First-principles data

| Formula | Symmetry | Case | Method | Remark | Result | expt. |
|---|---|---|---|---|---|---|
| Ni2Ag7 | I4/mmm, No. 139 | started as Immm | SOGGA11 | doubtful | degree of spin polarisation around EF -50.64 % | - |
| Ga3Zr2 | Cmcm, No. 63 | - | PET-MAD-S 1.6 (machine-learned potential) | - | B0 116 GPa | - |
| Mn2CSb | P6_3/mmc, No. 194 | - | DFT-PBEsol | - | formation enthalpy 0.1 eV atom⁻¹ | - |
| bismuth(III) telluride | P2_1/m, No. 11 | - | DFT-r2SCAN | - | electron effective mass m* 0.14 m₀ | Bi2Te3 (tetradymite, R-3m): electron mass 0.58 m_e (density-of-states) |
| CdBaH4F8 | F222, No. 22 | - | EV93 | - | calculated minimum direct band gap 6.205 eV | - |
| InGa7Se5S3 | P3m1 | - | PET-MAD-S 1.6+D3(BJ) (machine-learned potential) | without LO-TO splitting | maximum zone-center phonon frequency (no LO-TO splitting) 331 1/cm | - |
| Pt3PdSi4 | Cc, No. 9 | - | DFT-r2SCAN | - | near-Fermi-level density of states (DOS, window half-width ≈ 0.4 eV) 0.235 states/eV per atom; relative energy vs. Pm ordering -1.382 meV/atom | - |
| InAlN2 | Pca21 | on the lattice of GaAlN2 | GLLB-SC | - | electron effective mass m* 0.28 m₀ | - |
| Sn4H6Cl10Ge4 | P-1, No. 2 | - | HSE06+D3 | - | calculated minimum direct band gap 3.671 eV | - |
| In2Ni4Ir2C | P4/mmm, No. 123 | - | DFT-PBEsol | - | near-Fermi-level density of states (DOS, window half-width ≈ 0.2 eV) 0.397 states/eV per atom | - |
| In2Au4Ba3 | C2/m, No. 12 | - | DFT-r2SCAN | - | near-Fermi-level density of states (DOS, window half-width ≈ 0.2 eV) 0.609 states/eV per atom | - |
| TaLaMg2O6 | C2/m, No. 12 | - | DFT-r2SCAN | - | electron effective mass m* 0.62 m₀ | - |